With r2SCAN with HSE06 band edges, we obtain for a substitutional Si impurity at the B site (Si_B) in CsNbB2O6 (space group Pmn21, No. 31) a donor level (+/0) above Ev of 4.13 eV and a donor level (+/0) below Ec of 0.68 eV.
With r2SCAN with HSE06 band edges, we obtain for a substitutional Sn impurity at the Bi site (Sn_Bi) in Aurivillius-phase Bi2W2O9 (space group Pbcn, No. 60) (at the allowed chemical potentials that minimize its formation energy) a defect formation energy of the +1 charge state for EF at the valence band edge of -1.07 eV, a defect formation energy of the 0 charge state for EF at the valence band edge of 1.40 eV and a defect formation energy of the -1 charge state for EF at the valence band edge of 3.61 eV.
With HSE06, we obtain for a (1 0 0)-oriented surface of Nb9O21(PO4) (space group I-4, No. 82) (outermost layer a half-occupied layer of O, subsurface NbO2, from the bulk band edges) an electron affinity χ of 4.74 eV.
With r2SCAN, we obtain for Bi3IrO7 (1 1 0) (space group Cmcm, No. 63) (outermost layer a half-occupied layer of Bi, subsurface Bi) an electron work function of 4.10 eV.
With r2SCAN with HSE06 band edges, we obtain for F on S's site in Na2Cu2ZrS4 (space group C2/m) (site 4i at 0.49 0 0.25, in the growth that favours it most) (remark: further charges may be stable) a defect formation energy of the +1 charge state for EF at the valence band edge of 0.78 eV.
With r2SCAN with HSE06 band edges, we obtain for H in an interstitial position (H_i) in BiVO4 (bismuth vanadate) (space group Pbcn, No. 60) a full width at half maximum of the emission band at 300 K for hole capture at charge 0 of 0.64 eV.
With HSE06, we obtain for a substitutional Sn impurity at the Bi site (Sn_Bi) in YBi(PO4)2 (space group I-4m2, No. 119) (remark: further charges may be stable) a transition level (+/-) above Ev of 2.65 eV and a transition level (+/-) below Ec of 3.59 eV.
With r2SCAN+rVV10 with HSE06 band edges, we obtain for a substitutional Li impurity at the Zn site (Li_Zn) in ordered Mg0.5Zn0.5Se (space group I-42d, No. 122) (remark: further charges may be stable) an unpaired-spin count for q = 0 of 1 and an unpaired-spin count for q = -1 of 0.00.
With HSE06, we obtain for the As vacancy (V_As) in CuAu-ordered Ga0.5Al0.5As (space group P-4m2, No. 115) a transition level (3+/+) above Ev of 0.21 eV, a transition level (3+/+) below Ec of 1.63 eV, a donor level (+/0) above Ev of 1.12 eV, a donor level (+/0) below Ec of 0.72 eV, an acceptor level (0/-) above Ev of 1.14 eV and an acceptor level (0/-) below Ec of 0.71 eV.
With r2SCAN+rVV10 with HSE06 band edges, we obtain for H in an interstitial position (H_i) in ordered SrSe0.75S0.25 (space group R-3m, No. 166) (at the allowed chemical potentials that minimize its formation energy) a defect formation energy of the +1 charge state for EF at the valence band edge of 0.25 eV, a defect formation energy of the 0 charge state for EF at the valence band edge of 2.52 eV and a defect formation energy of the -1 charge state for EF at the valence band edge of 3.75 eV.
Calculations on an Y-on-As antisite defect (Y_As) in zircon-type yttrium arsenate (space group I41/amd, No. 141) with HSE06 yield a transition level (4+/3+) above Ev of 0.29 eV and a transition level (4+/3+) below Ec of 5.82 eV.
With DD-RSH-CAM, we obtain for Mn in an interstitial position (Mn_i) in β-silicon nitride (space group P63/m, No. 176) (remark: further charges may be stable) a zero-phonon energy for hole capture at a centre of charge +1 of 4.50 eV, a lattice reorganization energy λ (h⁺ capture, initial q = +1) of 0.62 eV, a mean phonon energy Eph for capture of a hole by the +1 charge state of 92 meV, a lower bound on the electron–phonon coupling strength (Huang–Rhys S) for hole capture at defect charge +1 of 6.7, a ΔEb (classical, nonradiative hole capture, q = +1) of 6.08 eV and a free-to-bound emission peak (radiative hole capture, initial q = +1) of 3.88 eV.
Calculations on Ni on Al's site in Al4B6O15 (space group R3) (site 3a at 0 0 0) with r2SCAN with HSE06 band edges yield a donor level (+/0) above Ev of 1.47 eV, a donor level (+/0) below Ec of 6.30 eV, an acceptor level (0/-) above Ev of 2.49 eV, an acceptor level (0/-) below Ec of 5.27 eV, a double acceptor level (-/2-) above Ev of 7.26 eV and a double acceptor level (-/2-) below Ec of 0.50 eV.
With r2SCAN+rVV10 with HSE06 band edges, we obtain for interstitial H in RbAgSe4 (space group P212121) a ZPL (e⁻ capture at q = 0) of 1.16 eV, a reorganization energy for electron capture by the q = 0 defect of 0.18 eV, a ⟨ħω⟩ (e⁻ capture, initial q = 0) of 39 meV, a configuration-coordinate crossing-point barrier for electron capture by the 0 charge state of 1.35 eV, an emission maximum assuming radiative electron capture by a center of charge 0 of 0.98 eV and a full width at half maximum of the emission band at 300 K for electron capture at charge 0 of 0.25 eV.
Calculations on Te4O9 (0001) (space group R-3, No. 148) (outermost layer 3 O, subsurface 3 Te, 3 O and 3 O) with r2SCAN+rVV10 yield a specific surface energy of 0.27 J m-2.
With r2SCAN with HSE06 band edges, we obtain for a substitutional Co impurity at the Ca site (Co_Ca) in ordered Sr0.5Ca0.5O (space group I41/amd, No. 141) a triple donor level (3+/2+) above Ev of 0.12 eV, a triple donor level (3+/2+) below Ec of 4.90 eV, a double donor level (2+/+) above Ev of 0.79 eV, a double donor level (2+/+) below Ec of 4.23 eV, a donor level (+/0) above Ev of 2.00 eV and a donor level (+/0) below Ec of 3.02 eV.
Calculations on the Sn-F pair (Sn_Ga–F_O) in InGaZnO4 (IGZO) (space group P2/m, No. 10) (atomically ordered alloy) with r2SCAN yield a metastable donor level (+/0) above Ev of 1.48 eV.
With PBE0, we obtain for the N-F pair (N_i–F_O) in monoclinic hafnium oxide (remark: F_O–N_i(-2) can rearrange into a lower defect; F_O–N_i can rearrange into a lower defect) a transition level (0/2-) above Ev of 3.69 eV.
With r2SCAN with HSE06 band edges, we obtain for an Al self-interstitial (Al_i) in Bi2Al4O9 (space group Pbam, No. 55) (remark: further charges may be stable) a triple donor level (3+/2+) above Ev of 2.74 eV, a triple donor level (3+/2+) below Ec of 1.36 eV, a double donor level (2+/+) above Ev of 2.85 eV and a double donor level (2+/+) below Ec of 1.25 eV.
Calculations on the Y-Ta pair (Y_Zr–Ta_Hf) in ordered Hf0.5Zr0.5O2 (space group Pc, No. 7) (atomically ordered alloy) with HSE06 (remark: some electrons of Ta_Hf–Y_Zr(-4) may be the host's own) yield a defect magnetic moment μ in the q = -4 state of 0 Bohr magnetons.
With HSE06, we obtain for Pd in an interstitial position (Pd_i) in anatase titanium dioxide (space group I41/amd, No. 141) (remark: further charges may be stable) a transition level (4+/2+) above Ev of 1.36 eV, a transition level (4+/2+) below Ec of 2.30 eV, a double donor level (2+/+) above Ev of 3.04 eV, a double donor level (2+/+) below Ec of 0.62 eV, a donor level (+/0) above Ev of 3.53 eV and a donor level (+/0) below Ec of 0.14 eV.
With r2SCAN with HSE06 band edges, we obtain for a K self-interstitial (K_i) in KNd(SO4)2·H2O (space group P21/c, No. 14) (remark: further charges may be stable) an unpaired-spin count for q = +1 of 0.00 and an unpaired-spin count for q = 0 of 1.
With r2SCAN, we obtain for Sr6Mg23 (1 1 1) (space group Fm-3m, No. 225) (outermost layer Mg, subsurface 3 Mg and, on the other side, outermost layer 3 Mg, subsurface 3 Sr) a mean specific surface energy of 0.68 J m-2 and a mean direction-averaged surface stress (tensile positive) of 0.4 N/m.
Calculations on LaSiP3 (space group P21/c, No. 14) with r2SCAN yield a formation energy of -0.87 eV/atom.